First-principles data

We ran rev-vdW-DF2 on the reaction Rh(C2H4)2(acac)* + H* → Rh(C2H4)2* + Hacac* on Rh(100) (Hacac: acetylacetone (enol), acac: acetylacetonate) (remark: this method puts whole depositions too far uphill) and found that its Δ$_r$E for separately adsorbed species is -0.76 eV.
We ran rev-vdW-DF2 on *Si$_3$H$_8$ decomposition to *SiH$_3$SiH$_2$ + *SiH$_3$ over the Si-terminated (110) facet of Mo$_3$Si already covered by 8.9 Cl adatoms per nm² (in-plane cell area 1.35 nm²) (remark: not checked against measurements; the layer rearranges into a higher form than its reference, and a lower one may exist) and found that its Δ$_r$E for separately adsorbed species is 1.47 eV.
We ran RPBE//r2SCAN+rVV10 on the etch step (*N)2Si(OH)2 + H3PO4(g) → (*N)Si(OH)2(OPO(OH)2)···*NH (H3PO4 adding across the Si-N back bond; once the site has reacted with 1 H2O; the site also has a dative bond to *NH2) on β-Si$_3$N$_4$(0001) with a NH$_2$ coverage of 6.0 nm⁻² and a NH coverage of 6.0 nm⁻² (surface area of 1.50 nm² per cell) (remark: not checked against measurements) and found that its ΔE$_{rxn}$ (separated reactants → product) is 0.40 eV.
We ran r2SCAN+rVV10//rev-vdW-DF2 on the reaction of adsorbed BF with adsorbed H to form adsorbed HF and adsorbed B on iridium (100) (remark: not checked against measurements) and found that its Δ$_r$E for separately adsorbed species is 1.79 eV.
When the reaction I2* → 2 I* on Si-terminated MnP-type RhSi(011) (axes b < a < c) precovered with 8.8 Cl per nm² (in-plane cell area 1.58 nm²) is calculated with RPBE//rev-vdW-DF2 (remark: not checked against measurements), the Δ$_r$E for separately adsorbed species is -0.61 eV.
We ran HSE06-D3(BJ)//r2SCAN+rVV10 on the reaction Al(CH3)3(g) + H* → Al(CH3)2* + CH4(g) (exchange with a surface group; the molecule's C atom bonds to the surface group's H atom, and the rest of the molecule stays on the surface) at a surface In atom on H-passivated InN(0001) (H coverage of 3/4 monolayer, surface supercell of 1.30 nm²) (remark: not checked against measurements; a carrier lies partly on the slab's underside; its electronic state is in doubt; the product isn't quite the equation's) and found that its ΔE$_{rxn}$ from the separated reactants to the adsorbed products, prior to desorption is -1.80 eV.
We ran RPBE//rev-vdW-DF2 on Zr(CH$_3$O)(CH$_3$)* → Zr(CH$_3$O)* + CH$_3$* on aluminum-terminated D0₂₃-phase ZrAl$_3$(110) (remark: this method puts whole depositions too far uphill) and found that its Δ$_r$E for separately adsorbed species is 0.06 eV.
When the reaction PH2* + H* → PH* + H2(g) (elimination from an adsorbed fragment; the group's H leaves with the other site's H, and its P atom bonds to that site) at two bonded surface atoms (In-PH2 and As-H) on otherwise adsorbate-free InAs(110) surface (A = 1.57 nm² per surface cell) is calculated with r2SCAN+rVV10 (remark: not checked against measurements; the surface rearranged as it relaxed), the reaction energy ΔE$_r$ to the isolated products is 0.80 eV, the reaction energy to the adsorbed products, before desorption is 0.72 eV and the energy cost of desorbing the gaseous product from the surface is 0.08 eV.
When Ni(tmeda)Cl2* + AlCl3* → Ni(tmeda)Cl* + AlCl4* on Al-terminated NiAl(100) (tmeda: tetramethylethylenediamine) is calculated with optB88-vdW//rev-vdW-DF2 (remark: this method puts whole depositions too far uphill), the Δ$_r$E for separately adsorbed species is 0.11 eV.
We ran optB88-vdW//rev-vdW-DF2 on SiH$_4$* dissociation to SiH$_3$* + H* on the (100) face of Ni-terminated δ-Ni$_2$Si, axes chosen so that b < a < c, carrying 13.4 Si per nm² (in-plane cell area 1.05 nm²) (remark: not checked against measurements; the surface itself rearranges) and found that its Δ$_r$E for separately adsorbed species is -1.16 eV.
We ran optB88-vdW//rev-vdW-DF2 on adsorbed SiH$_3$CH$_3$ → adsorbed SiH$_2$CH$_3$ + adsorbed H on Co/Si-terminated CoSi(100) bearing 0.6 iPr-dad ligands per nm² (1.56 nm² cell, iPr-dad: 1,4-diisopropyl-1,4-diazabutadiene) (remark: not checked against measurements; an adsorbed state may be short-lived; it may split as it lands) and found that its Δ$_r$E for separately adsorbed species is -0.42 eV.
When the reaction SiH3CH3* → SiH2CH3* + H* on Si-terminated C54-TiSi2(111) precovered with 5.9 I per nm² (1.36 nm² cell) is calculated with RPBE//rev-vdW-DF2 (remark: not checked against measurements; the surface itself rearranges; the layer has a lower arrangement that the search missed), the Δ$_r$E for separately adsorbed species is 0.76 eV.